L12 ScGa3 [Pm-3m], (110) surface / r²SCAN / work function φ: 4.1 eV
ScIn2 [Cmmm], (010) surface / r²SCAN / work function φ: 3.9 eV
(20-1)-oriented AlZnSr surface [C2/m, no. 12] / r²SCAN / work function φ: 2.5 eV
(210)-oriented tetragonal Mo5Si3 surface [I4/mcm, no. 140] / r²SCAN / work function φ: 4.5 eV
(001)-oriented SnHo2Te surface [I41/amd, no. 141] / r²SCAN / work function φ: 4.0 eV
(131)-oriented IrFe5 surface [Cmmm, no. 65] / r²SCAN / work function φ: 4.9 eV
(150)-oriented ReTiB surface [Cmcm, no. 63] / r²SCAN / work function φ: 4.7 eV
(21-30)-oriented Pt3Pd2Sr surface [P6/mmm, no. 191] / r²SCAN / work function φ: 3.9 eV
SrMg4Ag [Pmma], (101) surface / r²SCAN / work function φ: 3.1 eV
Sr3AlGe2 [Pnma], (001) surface / r²SCAN / work function φ: 3.1 eV
(11-22)-oriented alpha-Ti surface / r²SCAN / work function φ: 3.7 eV [lab value: Ti (P63/mmc): work function = 4.3 eV (approximate value)]
(31-1)-oriented RhMg2Si2 surface [C2/m, no. 12] / r²SCAN / work function φ: 4.1 eV
(311)-oriented ordered Mg0.5Cd0.5Ag surface [Fm-3m, no. 225] / r²SCAN / work function φ: 4.0 eV
Y3Ga4 [Immm], (001) surface / r²SCAN / work function φ: 2.7 eV
(100)-oriented In5ZnZr6 surface [Cmmm, no. 65] / r²SCAN / work function φ: 3.9 eV
(20-21)-oriented Ga3Cu2La surface [P6/mmm, no. 191] / r²SCAN / work function φ: 3.7 eV
(01-11)-oriented Sn2AuNi surface [P-3m1, no. 164], nonmagnetic calculation / r²SCAN / work function φ: 4.5 eV
(101)-oriented Ni6Mo2P3 surface [Pmmn, no. 59], nonmagnetic calculation / r²SCAN / work function φ: 4.6 eV
(103)-oriented In2BiTe3 surface [Immm, no. 71] / r2SCAN+rVV10 / work function φ: 4.3 eV
(10-12)-oriented Zr3AlN2 surface [P63/mmc, no. 194] / r2SCAN+rVV10 / work function φ: 3.5 eV
(111)-oriented bixbyite-type Ta2N3 surface / r²SCAN / work function φ: 3.9 eV
Fe2GeSi [P4/mmm], (110) surface, no spin / PBEsol / work function φ: 4.9 eV
(11-1)-oriented Ta2ScO6 surface [P21/c, no. 14] / r2SCAN+rVV10 / work function φ: 4.0 eV
(210)-oriented Tc2TaTi surface [Fm-3m, no. 225] / r²SCAN / work function φ: 4.0 eV
Sr2ZnSi3 [Fmmm], (012) surface / r²SCAN / work function φ: 3.5 eV
(111)-oriented Zn4Rh3Ni surface [P4/mmm, no. 123], nonmagnetic calculation / r²SCAN / work function φ: 4.7 eV
(21-31)-oriented Zn2Pd3Pr surface [P6/mmm, no. 191] / r²SCAN / work function φ: 3.9 eV
(310)-oriented Al12Mg16Sr surface [I-43m, no. 217] / r²SCAN / work function φ: 3.6 eV
Hf2Ti3Ga4 [P21/c], (10-1) surface / r²SCAN / work function φ: 4.4 eV
(310)-oriented TaTi4N4 surface [I4/m, no. 87] / r²SCAN / work function φ: 3.0 eV
(112)-oriented Bi2Au2Cs surface [I4/mmm, no. 139] / r2SCAN+rVV10 / work function φ: 3.5 eV
(010)-oriented Ga3NiHf2 surface [Cm, no. 8], nonmagnetic calculation / r²SCAN / work function φ: 4.5 eV